Computed values

Compound & Space group & System & Method & Remark & Result \\
\hline
GeSe$_{2}$ & Fdd2, #43 & W$_\text{Ge}$ (site 1 of 2), substitution level 1/12 & r²SCAN & - & ΔE$_{sub}$ 1.20 eV \\
Al$_{4}$ScY$_{5}$ & P4/mmm, #123 & - & HSE & - & computed E$_{g}$ 0.00 eV \\
chalcopyrite-type P$_{2}$SnZn & - & W$_\text{Sn}$, substitution level 1/8 & AM05 & doubtful: it includes the strain energy of another functional's geometry & ΔE$_{sub}$ 2.15 eV \\
N$_{5}$NbY$_{4}$ & I4, #79 & (100) surface, 11.2 Å thin film & r²SCAN & - & computed E$_{g}$ 0.00 eV \\
La$_{2}$O$_{12}$W$_{3}$ & C2/c, #15 & Cd$_\text{La}$, substitution level 1/4 & GGA-PBEsol & - & ΔE$_{sub}$ 9.23 eV \\
B$_{3}$Mo$_{2}$Sc$_{2}$ & P$\bar{1}$, #2 & - & DFT-LDA & - & average DOS within approximately ±0.4 eV of the Fermi level 0.504 states/eV per atom \\
AlCu$_{4}$InS$_{6}$ & Cm, #8 & - & GGA-PBEsol & - & incompressibility 86 GPa \\
CoSn$_{4}$ & I4$_{1}$/acd, #142 & (001) surface, 5.8 Å thin film & HSE & - & work function φ 4.20 eV \\